r²SCAN run on amorphous InGaZnO₄, O atom (bonded to 1 In, 1 Ga and 2 Zn; 3.85 Å from the defect) at an O vacancy holding two H (charge 0; as two H on metals; the missing O was bonded to 1 In and 2 Ga; nearest metals Ga at 2.0 Å, Ga at 2.0 Å, In at 2.4 Å, Zn at 2.9 Å and Zn at 3.0 Å) (remark: not checked against measurements; a learned potential made the glass; with the core hole its sign may differ) finished: initial-state oxygen 1s core-electron binding energy minus its mean value in the film without defects = -0.01 eV, initial-state chemical shift of the O 1s XPS binding energy from the same atom's defect-free value = -0.18 eV